DFT results

Crystal, Symmetry, Case, Functional, Remark, Magnetic moment [μB/atom], observed
Ni5Pd3Ag2, C2, -, PBEsol, doubtful: it relaxed to a cell whose proportions differ from the given one's by over 8%, 0.37, -
Fe2Pt3Co, C2/m, -, LDA, -, 1.47, -
ScGd3O, Pm-3m, +1.2% isotropic strain within the (001) plane, r²SCAN, not the ground state, 4.94, -
GaPd2Mn, Fm-3m, -, r2SCAN+SOC, -, 1.09, -
Pd5Mn, P-62m, -, TM, not the ground state, 0.88, -
La6MnZnN2, I4/mmm, +2.4% biaxial strain in the (110) plane, vdW-DF2, -, 0.35, -
Nd2PtCu, Amm2, -, PBEsol, -, 1.90, -
AuNiRuV, Pmmm, constrained to the VRuPtAu lattice, LDA, -, 0.08, -
vacancy-ordered double perovskite RuCs2Br6, -, -, HSE12s, -, 0.22, -
ScPtCo2, P4/mmm, at 10 GPa, HSE06, -, 0.71, -
CoYSi, P4/nmm, -, r2SCAN+SOC, -, 0.08, -
MnZnF6, R-3, constrained to the ZnIrF6 lattice, HSE06, -, 0.38, "unstrained MnZnF6 (LiSbF6 type, R-3): saturation moment per atom = 0.359 μB (4.2 K, magnetization vs 1/H)"
FePd2Pt, P4/mmm, -, PBEsol, -, 1.07, -
Pb2SnZn3Co6, Immm, -, r²SCAN, -, 0.36, -
D022-GaMn3, I4/mmm, -2% axial strain in the [001] direction, r2SCAN+rVV10, -, 0.49, "unstrained GaMn3 (D022, I4/mmm): saturation moment per atom = 0.26 μB"
BiNiBaO6, P312, constrained to the BaPtBiO6 lattice, TM, -, 0.11, -